According to HISS, an N dangling bond (backed by two Si) with added CH3 near the interface of nitrided SiO2 on Si(001) (2.0 Å into the amorphous SiO2 from interface 2) (remark: one site in one model; the site was built around H, so may be tight; a lower structure may be missing; not checked against measurements) has a binding energy (positive if bound) relative to a free CH3 radical, charge 0 before and after of 2.72 eV, a binding energy relative to the gas-phase CH3 radical (positive when bound), Fermi energy at the VBM of Si of 2.72 eV, a ΔEb (positive if bound) vs. free •CH3, EF = (E_VBM + E_CBM)/2 of Si of 2.07 eV and an E_bind (gas-phase CH3 radical reference, >0 = bound), EF = E_CBM of Si of 1.36 eV.